According to PBEsol, Co3Pt6CuNi2 [C2/m] has a formation energy of 0.0 eV/atom.
According to HSE06, Ti$_3$W$_5$ [No. 229] (remark: doubtful: it includes the strain energy of another functional's geometry) has a formation energy of 0.1 eV/atom.
At the rVV10 level, Eu$_4$AgAs [No. 65] shows a formation energy of -0.5 eV/atom.
At the AM05 level, La$_6$FeRuBi$_2$ [No. 160] shows a formation energy of -0.5 eV/atom.
According to r2SCAN, Zr$_4$InB$_2$Se [No. 187] has a formation energy of -0.9 eV/atom.
According to optB88-vdW, Hf$_3$STe$_5$ [No. 146] (remark: doubtful: it includes the strain energy of another functional's geometry) has a formation energy of -1.0 eV/atom.
At the HSE06 level, Cd$_4$HgSTe$_4$ [No. 160] (remark: doubtful: it includes the strain energy of another functional's geometry) shows a formation energy of -0.5 eV/atom.
According to PBEsol, Hf$_3$Sc$_5$In [No. 44] has a formation energy of 0.0 eV/atom.